DFT results

According to DFT (r2SCAN), rhombohedral NaScPb2O6 (R3) (+0.5% biaxial strain in the (10-10) plane) has a lowest zone-center optical phonon frequency (negative if imaginary) of 123.1 1/cm, a one-third of the trace of the high-frequency dielectric tensor of 5.656 and a zero-frequency electronic refractive index (directional average) of 2.378.
According to hybrid DFT (HSE06), tetragonal ordered Ba0.5Sr0.5TaO3 (P4/mmm) has a lowest zone-center optical phonon frequency (negative if imaginary) of 78.49 1/cm.
According to DFT (LDA), SbS2 (C2/m) has a lowest zone-center optical phonon frequency (negative if imaginary) of 57.47 1/cm.
At the DFT (r2SCAN) level, monoclinic ordered Si1.5Ge0.5C3 (Cm) (-1.5% biaxial strain in the (100) plane) shows a lowest zone-center optical phonon frequency (negative if imaginary) of 172.0 1/cm.
According to hybrid DFT (HSE06), tetragonal BaAuPb3 (I4mm) has a lowest zone-center optical phonon frequency (negative if imaginary) of 30.12 1/cm.
At the Stillinger-Weber (force field) level, orthorhombic ordered Cd0.2Hg0.8Se0.6Te0.4 (Imm2) shows a lowest zone-center optical phonon frequency (negative if imaginary) of 33.85 1/cm.
At the PET-OMat-S (machine-learned potential) level, cubic LiTaRuPb (F-43m) shows a lowest zone-center optical phonon frequency (negative if imaginary) of 125.8 1/cm.
According to hybrid DFT (HSE06), tetragonal LaCa4Mg (P4/mmm) has a lowest zone-center optical phonon frequency (negative if imaginary) of 48.25 1/cm.
At the WC level, tetragonal RbCaH2F (P4/mmm) shows a lowest zone-center optical phonon frequency (negative if imaginary) of 14.22 1/cm.
At the DFT (r2SCAN) level, monoclinic Ta2NbCN2 (Pm) shows a lowest zone-center optical phonon frequency (negative if imaginary) of 132.8 1/cm.
According to SevenNet-0 (machine-learned potential), spinel MgV2O4 (+0.8% uniaxial strain along [001]) (remark: not the ground state) has a lowest zone-center optical phonon frequency (negative if imaginary) of -70.87 1/cm.
At the r²SCAN+D3(BJ) level, CdI2-type SiS2 (+1% uniaxial strain along [11-20], other dimensions held) shows a lowest zone-center optical phonon frequency (negative if imaginary) of 239.3 1/cm.
According to DFT (r2SCAN), hexagonal CoPd5 (P-62m) (remark: doubtful: the run may have ended in a false, metastable or unconverged electronic or spin state) has a lowest zone-center optical phonon frequency (negative if imaginary) of -180.7 1/cm.
At the DFT (PBEsol) level, GaSi2Ge (R3m) shows a lowest zone-center optical phonon frequency (negative if imaginary) of 113.0 1/cm, an ab-plane electron-phonon resistivity at 300 K of 28.81 μΩ-cm, a phonon-limited electrical resistivity ρc at 300 K of 13.96 μΩ-cm, an electron-phonon interaction constant lambda of 1.417 and an electron MFP at 300 K of 3.889 nm.
At the PET-MAD-S 1.6+D3(BJ) (machine-learned potential) level, tetragonal ordered AuBr0.5I0.5 (P-421m) (+1% uniaxial strain along [110], other dimensions held) shows a lowest zone-center optical phonon frequency (negative if imaginary) of 20.87 1/cm.
At the rVV10 level, 1T-MnSe2 (+2.25% biaxial strain in the (0001) plane, other dimensions held) shows a lowest zone-center optical phonon frequency (negative if imaginary) of 130.9 1/cm.